First-principles data

Tl3SbCl6 (Fm-3m, no. 225), at a pressure of 6 GPa | PBE | mean atomic volume: 29.6 Å³/atom
MgTiO3 (P4mm) | GW (G0W0 from PBE) | calculated bandgap energy: 4.56 eV; vs observed: MgTiO3 (geikielite, R-3): band gap 3.7 eV
La2LuTaO7 (Cmmm, no. 65) | SCAN | conduction-band effective mass: 0.56 m_e
Pb4SSeTe2 (Pmm2, no. 25), biaxial ε∥ = +1.6%, (010) plane | PBEsol | ΔE vs. the undeformed cell: 6.100 meV/atom | mean in-plane stress σ∥ (positive = tensile): 1.886 GPa
wurtzite cadmium telluride, biaxial ε∥ = -3%, (0001) plane | r²SCAN | conduction-band effective mass: 0.09 m_e; vs observed: unstrained CdTe (F-43m): electron mass 0.095 m_e
GeSi2N4 (I-42d, no. 122) | PBE | static dielectric constant ε0: 10.2
EuCdZnP2 (P3m1, no. 156) | PBEsol | a: 4.158 Å | unit-cell edge length c: 6.851 Å | ρ_calc: 6.340 g/cm^3 | average nearest-neighbor distance: 2.603 Å | shortest Zn–neighbor distance in the first coordination shell: 2.500 Å | largest Zn–ligand distance in the first coordination shell: 2.729 Å
ZrTiWSi6 (P2, no. 3), biaxial ε∥ = +1.5%, (001) plane | PBEsol | density of states within about 0.2 eV of the Fermi energy: 0.266 states/eV per atom | ΔE vs. the undeformed cell: 8.389 meV/atom | mean in-plane stress σ∥ (positive = tensile): 6.073 GPa